{"compound": "bimolecular surface reaction of Al(CH3)3 and MoOCl4 adsorbates to Al(CH3)3Cl and MoOCl3 adsorbates on the (110) face of molybdenum", "method": "RPBE//rev-vdW-DF2", "remark": "this method puts whole depositions too far uphill; a pose with a barely broken bond is lower", "energy of reaction with all species adsorbed separately [eV]": -0.19}
{"compound": "Ir(111) bearing 3.9 terrace F per nm²", "system": "etch step *IrF4 + *F → IrF5(g) (the Ir is an adatom, and takes F from the terrace), 1.02 nm² slab cell", "method": "r2SCAN+rVV10", "remark": "not checked against measurements", "surface reaction energy before product desorption [eV]": 0.27, "reaction energy with the product kept adsorbed in its lowest-energy geometry found [eV]": 0.17}
{"compound": "clean Ru(0001)", "system": "reaction RuO4 → RuO3* + O* at a full inhibitor layer of bis(dimethylamino)dimethylsilane (bound by SiMe2(NMe2)2 → SiC6H17N2* + ½ H2; 1.9 per nm²), less one molecule per cell,, in-plane cell area 1.57 nm²", "method": "rev-vdW-DF2//r2SCAN+rVV10", "remark": "not checked against measurements; its electronic state is in doubt", "energy change of reaction from isolated reactants to adsorbed products [eV]": -5.08}
{"compound": "reaction Ti(NH2)CpCl3* → TiCp(NH)Cl3* + H* on N/Ti-terminated TiN(100)", "method": "optB88-vdW//rev-vdW-DF2", "remark": "this method puts whole depositions too far uphill", "energy of reaction with all species adsorbed separately [eV]": 0.64}
{"compound": "splitting of SiHOC(CH3)(CHC(CH3)(O))* on Cu(111) into co-product adsorbates acetylacetonate (acac*) and SiH*", "system": "acac: acetylacetonate", "method": "RPBE//rev-vdW-DF2", "remark": "not checked against measurements", "energy of reaction with all species adsorbed separately [eV]": 0.62}
{"compound": "breakdown of surface-bound CH2C(C)CHCHC to adsorbed CHCHC and CH2CC fragments on (010)-oriented ScSi (Sc/Si surface termination, unit cell edges c < a < b)", "method": "rev-vdW-DF2", "remark": "not checked against measurements", "energy of reaction with all species adsorbed separately [eV]": 0.42}
{"compound": "the reaction TiBr4* → TiBr3* + Br* on Si-terminated C49-TiSi2(021) (axes a < c < b)", "method": "optB88-vdW//rev-vdW-DF2", "remark": "this method puts whole depositions too far uphill; the surface itself rearranges", "energy of reaction with all species adsorbed separately [eV]": -1.42}
{"compound": "Si(100)-(2×1), with one Br on each dimer atom", "system": "etch step (*Si)2(*SiBr)SiBr + Br2(g) → (*Si)2SiBr2 + *SiBr2 (Br2 breaking the Si-Si dimer bond), 1.18 nm² cell", "method": "r2SCAN+rVV10", "remark": "not checked against measurements; a ligand bridges two atoms, which the equation doesn't show", "product energy with respect to the separated reactants [eV]": 0.07}